First-principles data

Crystal	Space group	System	Functional	Remark	Result
GaAs (F-43m) with Hf on 1.56% of the Ga sites (3.4×10²⁰ cm⁻³)	-	periodic array of neutral dopants, at the undoped r2SCAN lattice, no spin-orbit coupling	r²SCAN	not checked against measurements; dopant states pin the Fermi level, so the carrier count is an estimate	share of the conduction band edge on Hf 0.1 %; spin splitting of the conduction band edge (minority minus majority) 0.004 eV
beta-silicon carbide	-	Co dopant on a Si site (Co$_{\mathrm{Si}}$), 3C polytype, charge -1, spin 2, about D2d symmetry, nucleus: C with 3 Si at 1.85 Å and 1 Co at 1.99 Å, 1.99 Å from the atom with the most spin, mean of 4 alike	r²SCAN on HSE06 geometries	in a test radical the isotropic part was over 25% off the all-electron value	isotropic ¹³C hyperfine coupling a 10.3 MHz; axial ¹³C hyperfine coupling b (A∥ = a + 2b) 4.27 MHz
In-Ga-Zn oxide (amorphous, 1:3:6 metal atomic ratio)	-	O atom (bonded to 2 Ga and 1 Zn; 3.77 Å from the defect) at an O vacancy (charge +2; the missing O was bonded to 1 Ga and 3 Zn; nearest metals Zn at 2.3 Å, Zn at 2.5 Å, Zn at 2.6 Å, Ga at 2.8 Å and Zn at 3.2 Å)	r²SCAN	such values missed their lab check; a learned potential made the glass; includes a lasting rearrangement of the glass	quadrupole coupling C_Q of ¹⁷O 4.96 MHz; field-gradient asymmetry η 0.48
hafnon (hafnium silicate)	-	vacancy-H pair (Vac$_{\mathrm{O}}$–H$_{\mathrm{i}}$), charge -1	r²SCAN	such values missed their lab check, which had only other elements; the frozen core may make Hf's shifts 10 to 20% too large	initial-state Hf 4f binding-energy shift from the perfect crystal (one atom 1.8 Å from the defect's centre) -0.61 eV; initial-state Hf 4f binding-energy shift from the perfect crystal (one atom 2.1 Å from the defect's centre) -0.53 eV
anatase TiO2	I41/amd	Pd on Ti's site	DD-RSH-CAM	less sure for a partly filled d or f shell; a charge may not be stable	transition level above valence band (+2/+1) 1.40 eV; transition level below conduction band (+2/+1) 3.26 eV; transition level above valence band (+1/0) 1.42 eV; transition level below conduction band (+1/0) 3.24 eV; transition level above valence band (-1/-2) 3.69 eV; transition level below conduction band (-1/-2) 0.97 eV
baddeleyite-type hafnia	-	Mg-S pair (Mg$_{\mathrm{Hf}}$–S$_{\mathrm{O}}$), charge -1, spin 1/2, on the O site with 3 Hf at a mean 2.08 Å, about C1 symmetry, nucleus: O with 2 Hf at 2.05 Å, 1 Mg at 2.21 Å and 1 S at 2.31 Å, 2.31 Å from the atom with the most spin	HSE	this charge is never the stable one	principal ¹⁷O hyperfine value (smallest in size) -20.2 MHz; principal ¹⁷O hyperfine value (middle in size) -21.2 MHz; principal ¹⁷O hyperfine value (largest in size) -188 MHz; core-polarization part of the isotropic ¹⁷O hyperfine coupling 47.8 MHz
titanium carbide (TiC)	No. 225	diffusion of interstitial Cl, at rest Cl takes a site of C and pushes that atom out	r²SCAN+rVV10 on rescaled r²SCAN geometries	not checked against measurements; the lowest interstitial has a host atom off its site, which may take a high barrier to reach; the small cell strains the saddle, raising its energy; a lower path may have been missed	migration barrier for diffusion in three dimensions (without zero-point energy) 6.18 eV; migration barrier for diffusion in three dimensions (with zero-point energy from r2SCAN) 6.16 eV
scandium trialuminide (Al$_3$Sc)	No. 221	L12 structure, under a constant hydrostatic pressure of 8 GPa, in shear on (111) along [11-2], other stresses relaxed, stress and strain counted from the hydrostatic state	r²SCAN	not checked against measurements	ideal shear strength (first peak of the true stress) 9.07 GPa; engineering shear strain at the peak stress 19.5 %
α-cristobalite SiO$_2$(101) surface with 4.9 single silanol groups per nm²	-	band of the bend of OH bonded to Si (mixed with the Si-O stretch of OH bonded to Si; 2 modes per cell) at the reacting site after the step O-MoCl4* + H2O → O-MoCl3(OH)* + HCl (earlier: MoCl5 binds at O-H and loses Cl as HCl), 1.6 nm² cell	r²SCAN+rVV10	such values missed their lab check in r2SCAN+rVV10; the product may have lower forms	harmonic wavenumber (intensity-weighted mean) 1007 cm-1
layered hexagonal GaN doped with 33.3 cat% Lu, held flat	-	clamped to the wurtzite phase's (0001) plane at -2% biaxial strain, one quasi-random Ga32Lu16N48 cell	LDA	not checked against measurements	lattice constant a 3.260 Å; lattice constant c 5.373 Å
gas-phase conversion of WCl$_2$I$_3$ to WClI$_4$ via protonolysis by HI with release of HCl	-	-	ωB97M-V//ωB97X-D3(BJ)	this method missed its lab check on transition metals' reaction enthalpies; strong spin-orbit coupling is left out	reaction enthalpy at 298 K 6.2 kJ/mol; Gibbs energy of reaction at 100 °C and 1 bar 9.8 kJ/mol; Gibbs energy of reaction at 200 °C and 1 bar 11.1 kJ/mol; Gibbs energy of reaction at 300 °C and 1 bar 12.4 kJ/mol; Gibbs energy of reaction at 400 °C and 1 bar 13.7 kJ/mol
the reaction CH3CHCHC(CH3)O* → CH3CCHC(CH3)O* + H* on Al-terminated NiAl(100)	-	-	optB88-vdW//rev-vdW-DF2	the same calculation in rev-vdW-DF2 missed its lab check	activation barrier from the adsorbed reactant 1.20 eV; energy of the transition state relative to the gas-phase reactant -2.25 eV
Ru$_2$Al$_3$	No. 139	free-standing [100] NW (diameter 1.34 nm), 32 atoms per repeat, as Al19Ru13	PBEsol on rescaled r²SCAN geometries	its moments gain little, and may vanish with more k-points	largest atomic magnetic moment 0.10 μB; lowest atomic magnetic moment (negative if opposed to the largest) 0.00 μB; net sum of the atomic magnetic moments (per 32-atom cell) 0.13 μB
amorphous Ga-Zn-O with Ga:Zn = 1:2	-	Zn atom (bonded to 4 O; 3.88 Å from the defect) at interstitial H (charge -1; as H on metal; nearest metals Zn at 1.6 Å, Zn at 1.7 Å, Ga at 2.5 Å, Zn at 2.9 Å and Zn at 2.9 Å)	r²SCAN	such values missed their lab check; a learned potential made the glass; usually not the lowest form at this charge; includes a lasting rearrangement of the glass	quadrupole coupling C_Q of ⁶⁷Zn -21.0 MHz; field-gradient asymmetry η 0.54
amorphous In-Zn-O with In:Zn = 5:1	-	In atom (bonded to 6 O; to 5 O without the defect; 2.77 Å from the defect) at interstitial H (charge -1; as a hydroxyl; nearest metals In at 2.5 Å, In at 2.6 Å, In at 2.6 Å, In at 2.8 Å and In at 2.9 Å)	LAK on r²SCAN geometries	such values missed their lab check, which had only other elements; a learned potential made the glass; it may ionize in a larger cell; metals trap two of the electrons, and in HSE06 such forms are almost never as stable as charge +1; the sign means little, as η is near 1	quadrupole coupling C_Q of ¹¹⁵In 334 MHz
H-saturated Si(100)-2×1 (two H per dimer, one on each Si)	-	band of the Mo-O stretch of O bonded to Mo (one mode per cell) at the reacting site after the step Si-H* + MoOCl4 → Si-MoOCl3* + HCl, 1.2 nm² cell	GGA-PBEsol	the product may have lower forms	mean length of the stretching bonds 1.670 Å
an O vacancy with added 2 H near the interface of HfO2/SiO2 on Si0.75Ge0.25(001) strained to Si	-	2.8 Å into the amorphous SiO2 from interface 1, the upper (001) face of Si0.75Ge0.25 against SiO2	HSE	one site in one model; not checked against measurements	passivation reaction energy (negative if exothermic) exchanging atoms with H2 molecules (Fermi level at mid-gap of Si0.75Ge0.25) -2.35 eV
the reaction 7.17 W(s) + W(CO)6(g) → 0.1277 W17O47(s) + 6 WC(s)	-	-	RPBE//rev-vdW-DF2	this method missed its lab check, putting depositions too far uphill	electronic reaction energy -7.75 eV; reaction free energy with each gas at 1 bar (200 °C) -5.95 eV; reaction free energy with each gas at 1 bar (300 °C) -5.54 eV; reaction free energy with each gas at 1 bar (400 °C) -5.13 eV
A-lanthana	-	Cr dopant on a La site (Cr$_{\mathrm{La}}$), net spin 5 μB at charge -2 and 4 μB at charge -3	HISS	one charge is never the lowest (negative U); the spin is unsure; it has rearranged away from the named sites; such barriers missed their lab check, and real ones can be far lower	classical capture barrier from the configuration-coordinate curves (electron capture at charge -2) 0.09 eV
bare (111)-oriented nickel surface	-	ordered monolayer of the carboxylic acid C13H23F3O2 (R-COOH → RCOO* + ½ H2, R = 12,12,12-trifluorododecyl), 3.85 molecules per nm², 1 per cell	r²SCAN+rVV10 on rev-vdW-DF2 geometries	not checked against measurements; uncertain by about 0.2 μB	change in the ferromagnetic slab's spin moment on coating 0.2 μB per molecule
O interstitial near the SiO$_2$–Si(111) interface	-	0.5 Å into the Si from interface 2, bonded to 2 Si at charge 0	HSE	one site in one model; shallow levels aren't counted	stable charge across the gap of Si 0.00 e
zirconium disilicide (ZrSi$_2$)	No. 63	antisite mixing between the sublattices, long-range order parameter 0.76, where 1 is ordered and 0 random	r²SCAN on PBEsol geometries	the lattice partly rebuilt itself on relaxing	rough share of the projected density of states at the Fermi level (on Zr) 70 %; rough share of the projected density of states at the Fermi level (on Si) 30 %
magnesium oxide (MgO)	-	C dopant on an O site (C$_{\mathrm{O}}$), net spin 1 μB at charge +5 and 0 μB at charge +4	DD-r²SCAN	it has rearranged away from the named sites; one charge is never the lowest (negative U); an unsure charge correction; such values missed their lab check	relaxation energy (charge +5, from the geometry of charge +4) 1.83 eV; Huang Rhys factor (charge +5, from the geometry of charge +4) 23; effective phonon energy (charge +5, along the +5/+4 configuration coordinate) 78 meV; relaxation energy (charge +4, from the geometry of charge +5) 1.87 eV; Huang Rhys factor (charge +4, from the geometry of charge +5) 23; effective phonon energy (charge +4, along the +5/+4 configuration coordinate) 81 meV
O-assisted acetylacetonate decomposition (acac* + O* → CH$_3$C(O)CHC(CH$_2$)O* + OH*) on Ir(100)	-	acac: acetylacetonate	harmonic transition-state theory on r²SCAN+rVV10//rev-vdW-DF2	the same calculation in rev-vdW-DF2 missed its lab check on barriers	log10 of the forward rate constant in s⁻¹ (200 °C, per site at unit coverages) 3.6; log10 of the forward rate constant in s⁻¹ (300 °C, per site at unit coverages) 5.1; log10 of the forward rate constant in s⁻¹ (400 °C, per site at unit coverages) 6.2; log10 of the backward rate constant in s⁻¹ (300 °C, per site at unit coverages) -0.7